DFT results

CaSn2O3 (space group Pnma, No. 62) | AMSET without the carriers' screening of phonons (r2SCAN's bands fitted to HSE06's, with spin-orbit coupling) | mobility of holes at 600 K by AMSET: 8 cm²/(V s) | peak power factor with holes at 600 K by AMSET: 3.7 μW/(cm K²) | Seebeck coefficient with 10¹⁹ holes per cm³ at 600 K by AMSET: 380 μV/K | peak figure of merit with holes at 600 K for an assumed lattice: 0.20 | mobility of holes at 600 K by AMSET along the second-best axis: 10 cm²/(V s) | rate at which polar phonons scatter holes in the pure crystal at 600 K: 248.2 per ps